Calculations on monoclinic C3H3BrN2Se3 [P21/m, No. 11] with LDA (remark: doubtful: it includes the strain energy of another functional's geometry) yield a formation energy of 0.18 eV atom⁻¹.